DFT results

Within DFT (r2SCAN), an In atom (with a share of the trapped electrons; neighbours O at 2.10, 2.25, 2.26 and 2.30 Å; nearest metal In at 2.74 Å; 1.98 Å from the defect) at an O vacancy holding one H (charge -1; as H on metal; the missing O was bonded to 2 In and 1 Ga; nearest metals In at 1.6 Å, In at 2.0 Å, In at 2.9 Å, In at 3.5 Å and Ga at 3.5 Å) in amorphous InGaZnO4 of low density (5.24 g/cm³) (remark: not checked against measurements; a learned potential made the glass; metals trap two of the electrons, and in HSE06 such forms are almost never as stable as charge +1; without the cell's charged background, about 0.2 eV higher per unit of positive charge; with the core hole its sign may differ) is found to have an initial-state In 1s binding-energy shift (relative to its element's mean in the defect-free film) of 0.43 eV and an initial-state In 1s binding-energy shift (relative to the same atom without the defect) of 0.06 eV.
Within ωB97X-D3(BJ), the gas-phase oxidative addition of HCl to Rh(acac) to give RhH(acac)Cl (acac: acetylacetonate) is found to have a Cl-H distance (broken bond, in the product) of 2.73 Å, a Cl-H Mayer bond order (broken bond, in the product) of 0.02, a Rh-Cl distance (new bond in the product) of 2.25 Å, a Rh-Cl Mayer bond order (new bond in the product) of 0.93, a Rh-H distance (new bond in the product) of 1.49 Å and a Rh-H Mayer bond order (new bond in the product) of 0.96.
Within ωB97M-V//ωB97X-D3(BJ), gaseous ReI3⁻ (anion of: rhenium triiodide) is found to have a ground-state spin multiplicity of 6.
An arsenic substitutional on hafnium (As_Hf) in baddeleyite-type HfO2 (overall spin moment 0 μB when the defect charge is -3, 1 μB when it is -4) was studied in DD-r²SCAN (remark: one charge is never the lowest (negative U); the same atoms are lower as another defect; a lower electronic state was found; it has rearranged away from the named sites; one vibration describes it poorly; the carrier changes its orbital on the way; from an extrapolated curve; such barriers missed their lab check, and real ones can be far lower), where its classical capture barrier from the configuration-coordinate curves (electron capture at charge -3) equals 1.58 eV and its Marcus capture barrier (electron capture at charge -3) equals 0.58 eV.
the gas-phase reaction SiI2(CH3)2 → C2H6 + SiI2 was studied in RPBE//PBE0-D3(BJ) (remark: not checked against measurements), where its reaction enthalpy at 298 K equals 148.6 kJ/mol.
Within r²SCAN-D4/SMD//B3LYP-D4, Si nitride Si-N bond cleavage by HF + H3O⁺ (Si(NHSiH3)(OH)2-NHSiH3 cluster, water as solvent) (3 extra explicit H2O, [preassociated etchant] = 1 M, associative mechanism) (remark: this method missed its lab check; the change with temperature is unreliable; rough, as its top isn't a saddle; ωB97M-V's Si-N barriers are far below those from measured etch rates) is found to have a log10 of the Eyring rate per bond in s⁻¹ (80 °C, 1 mol/L of preassociated etchant) of 7.0.
gaseous Hf(NMe2)3(NC4H8) (NC4H8: pyrrolidino) was studied in PBE0-D3(BJ), where its shortest Hf-N distance (centre to ligand) equals 2.032 Å, its longest Hf-N distance (centre to ligand) equals 2.039 Å, its intrinsic atomic orbital charge on the central Hf equals 1.37 e and its Bader charge on the central Hf equals 2.45 e.
Within rev-vdW-DF2, c-C(CH3)CH2CH2CH2CH2CH/Mo(110) is found to have a zero-point energy change on adsorption of -0.11 eV, a net Bader charge on the adsorbate of -0.70 e, a work function change on adsorption (one adsorbate per 1.12 nm²) of -0.97 eV and a highest harmonic wavenumber of the adsorbate of 2990 cm-1.
Within rev-vdW-DF2, the reaction SiO* → O* + Si* on Si-terminated TaSi2(10-12) is found to have a O-Si distance in the transition state (breaking bond) of 2.35 Å, a magnitude of the transition state's imaginary frequency (rigid slab) of 155 cm-1, a net Bader charge on the adsorbate in the transition state of -1.17 e and a zero-point correction to the forward barrier of -0.01 eV.
the aqueous-phase reaction of H3PO4 with Ga(OH)2(PH2)(H2O) to form P(O)(OH)2(OGa(OH)2(H2O)) and PH3 (in pure water, 1 M undissociated molecules, continuum solvation only) was studied in r²SCAN-D4/SMD//B3LYP-D4 (remark: checked against only a few measurements), where its Gibbs energy of reaction at 25 °C equals -54.7 kJ/mol.
Within TASK on r²SCAN geometries, germanium-doped InAs (F-43m) with a dopant concentration of 5.6×10²⁰ atoms/cm³ (3.12% of the indium replaced) (periodically repeated neutral impurity, at the pure host's r2SCAN+rVV10 lattice constants, SOC not included) (remark: not checked against measurements) is found to have a shift on doping of the lowest level into which the conduction band edge splits of -0.217 eV, a spectral weight of the lowest level into which the conduction band edge splits of 86 %, a shift on doping of the second-lowest level into which the conduction band edge splits of 0.699 eV and a spectral weight of the second-lowest level into which the conduction band edge splits of 11 %.
an isolated pair of neutral Sc and Xe atoms (lowest electronic state found) was studied in scalar-relativistic r²SCAN, where its highest occupied orbital energy (2 Å apart) equals -2.64 eV, its highest occupied orbital energy (2.2 Å apart) equals -2.83 eV, its highest occupied orbital energy (2.4 Å apart) equals -2.95 eV, its highest occupied orbital energy (2.6 Å apart) equals -3.06 eV, its highest occupied orbital energy (2.8 Å apart) equals -3.17 eV and its highest occupied orbital energy (3 Å apart) equals -3.26 eV.
The reaction [C5H7O2]* + Hf(OtBu)4 → OtBu* + [C5H7O2]Hf(OtBu)3 (Hf(OtBu)4 = tetrakis(tert-butoxo)hafnium) at a full inhibitor layer of acetylacetone (enol) (bound by Hacac + NH2* → C5H7O2* + NH3; 3.4 per nm²) on a-Si3N4 slab terminated by NH2 (4.3 nm⁻²) and NH (4.3 nm⁻²) (A = 1.16 nm² per cell) was studied in optB88-vdW//r²SCAN+rVV10 (remark: not checked against measurements; crowded by its periodic images; from a constrained structure, not a true saddle; its edge-sharing tetrahedra may be unusually reactive; one patch of a glass that a learned potential made; the slab has a lower form), where its activation barrier (from the adsorbed state) equals 7.23 eV.
Within PBE0-D3(BJ)//ωB97X-D3(BJ), the gas-phase dissociative ionization e⁻ + SnCl4(py) → SnCl3(py) + Cl⁺ + 2 e⁻ (py: pyridine) (remark: not checked against measurements) is found to have a thermochemical threshold energy at 0 K of 16.26 eV.
Within rev-vdW-DF2, the elementary step RhF6* + AlH3* → RhF5* + AlH3F* on Al/Rh-terminated RhAl(110) (remark: this method puts whole depositions too far uphill) is found to have a reaction energy (each species adsorbed separately) of -4.31 eV.
A Cl atom (bonded to Mo, and to Rh of the surface) of intact adsorbed MoO2Cl2 on bare Rh(111) surface (adsorbed at an areal density of 1.01/nm²) was studied in r²SCAN ΔSCF on r²SCAN+rVV10 geometries (remark: its lab check passed, but had no case like this; at best metastable, as a reacted form is lower), where its core-level Cl 2p3/2 binding energy (from the Fermi level, calibrated to one measured line) equals 198.57 eV.